TASK on r2SCAN+rVV10 geometries run on ZrN(001)/Pca2_1-Hf0.5Zr0.5O2(001)/ZrN(001) capacitor under short-circuit boundary conditions, abrupt monodomain MFM stack, ordered alloy of 8 cation layers, rs-ZrN strained to the ferroelectric's lattice, P with respect to cubic fluorite (remark: not checked against measurements) finished: out-of-plane internal field E_int in the film (positive if parallel to the polarization) = -0.1 MV/cm